Calculated properties

| compound | space group | system | method | result |
|---|---|---|---|---|
| Cl6KTa | C2/c, No. 15 | - | HSE06 | computed direct gap Eg^dir 3.89 eV; computed SOC-corrected band gap 3.79 eV; computed min. direct gap (incl. SOC) 3.83 eV |
| GdO19Ta7 | P-6c2, No. 188 | - | r2SCAN | bulk modulus divided by modulus of rigidity 3.81; longitudinal sound velocity 5.64 km s⁻¹; speed of sound (transverse waves) 2.49 km s⁻¹; Debye-averaged speed of sound 2.81 km s⁻¹; Debye temperature 361 K; glass limit of κ_lat 1.1 W/mK |
| Ga2InSn2 | P4/mbm, No. 127 | - | r2SCAN | density of electronic states at εF 0.48 per eV per atom |
| O6Pb3U | Pnma, No. 62 | - | HSE06 | computed direct gap Eg^dir 2.85 eV; computed SOC-corrected band gap 2.64 eV |
| Sr6Rh5O15 | R32 | - | r2SCAN shifted to the HSE06 gap | long-wavelength index of refraction 2.65; electronic part of the relative permittivity (εel) 7.05; Δn (long-wavelength limit) 1.200; double refraction for 589 nm light 1.092; direct absorption onset at α = 1 μm⁻¹ 1.61 eV; computed energy difference ΔE (absorption onset minus band gap) 0.07 eV |
| Cs3VCl6·4H2O | Immm, No. 71 | - | r2SCAN+U | conduction-band effective mass along a 6.9 mₑ |
| CN2S3Sc6 | C2/m, No. 12 | - | r2SCAN | density of electronic states at εF 0.29 per eV per atom |
| Cs3O6OsRb2 | C2/m, No. 12 | - | r2SCAN | hole effective mass at 9° from [101] 4.7 mₑ; hole effective mass at 9° from [10−1] 11 mₑ; hole eff. mass (b direction) 12 mₑ |
| Cd2FeI6 | C2/m, No. 12 | - | r2SCAN+U+rVV10 | hole eff. mass (b direction) 1.3 mₑ; effective mass of holes in the a direction 1.5 mₑ; hole effective mass along the c axis 18 mₑ |
| Fe2PoCl8 | C2/m | - | r2SCAN+U+rVV10 shifted to the HSE06 gap | refractive index along the b axis at 589 nm 2.07; refractive index for 589 nm light polarised at an angle of 12° to the a-axis 2.22; refractive index at 13° from [001] at a wavelength of 589 nm 2.29 |
| Cl4CsOV | C2, No. 5 | - | r2SCAN+rVV10 shifted to the HSE06 gap | refractive index along the b axis at 589 nm 1.86; refractive index at 41° from [001] at a wavelength of 589 nm 2.07; refractive index for 589 nm light polarised at an angle of 21° to the a-axis 2.17 |
| K5TaO4Cl2 | Amm2 | - | r2SCAN+SOC | SOC-induced valence-band spin splitting 0.00 meV; conduction-band spin splitting 0.00 meV |
| FFeO3Se | P21/c, No. 14 | - | r2SCAN+U | B0 70 GPa |
| Al2MnO6Ti | R3, No. 146 | - | r2SCAN+U | stiffness coefficient c11 399 GPa; stiffness coefficient c12 179 GPa; stiffness coefficient c13 112 GPa; stiffness coefficient c33 333 GPa; stiffness coefficient c44 94.0 GPa; stiffness coefficient c14 20.8 GPa |
| HfIrMgZn | F-43m, No. 216 | - | r2SCAN | minimum Hf–Ir interatomic distance 2.78 Å; minimum Mg–Ir interatomic distance 2.78 Å; minimum Mg–Zn interatomic distance 2.78 Å |
| K2LiNpSe4 | P2/m, No. 10 | - | r2SCAN+rVV10 | splitting between the top valence band and the next same-spin band 0.00 eV |
| Au3GeSc4 | R-3m, No. 166 | - | r2SCAN | electron occupation of the 4p subshell per germanium atom 3.5; mean energy of the filled germanium 4p states measured from the Fermi level -2.64 eV |
| Al2InZr2 | P4/mbm, No. 127 | - | r2SCAN | electron occupation of the 3p subshell per aluminum atom 2.3; mean energy of the filled aluminum 3p states measured from the Fermi level -3.04 eV |
| Na4PmTb3Te8 | R-3m | - | r2SCAN+rVV10 | energy separation between the two highest valence bands 0.00 eV |
| SrHf4Se8 | R-3m | - | r2SCAN+rVV10 | electron occupation of the 5d subshell per hafnium atom 2.8; electron occupation of the 4p subshell per selenium atom 4.6; mean energy of the filled selenium 4p states measured from the Fermi level -4.01 eV |
| CaSbZr | P4/nmm, No. 129 | 121Sb Mössbauer spectrum | r2SCAN+rVV10 | δ(Sb) relative to InSb 1.98 mm/s; e²qQ for Sb -0.35 mm/s; electric field gradient (EFG) Vzz at antimony nuclei 0.79 ×10²¹ V/m²; Sb quadrupolar asymmetry parameter ηQ 0.00 |
| AuIn2Yb | Cmcm, No. 63 | - | r2SCAN | electron occupation of the 5d subshell per ytterbium atom 1.8; mean energy of the filled ytterbium 5d states measured from the Fermi level -3.53 eV; electron occupation of the 4f subshell per ytterbium atom 13.8; mean energy of the filled ytterbium 4f states measured from the Fermi level -0.28 eV; electron occupation of the 5d subshell per gold atom 9.5; mean energy of the filled gold 5d states measured from the Fermi level -5.24 eV |
| Li2MgHfS4 | I-4m2 | - | r2SCAN | average Bader volume of Li 3.6 Å3; average Bader volume of Mg 5.5 Å3; average Bader volume of Hf 12.2 Å3; average Bader volume of S 28.9 Å3 |
| LaIrSi3 | I4mm | - | r2SCAN | minimum Ir–Si interatomic distance 2.39 Å; minimum La–Si interatomic distance 3.15 Å |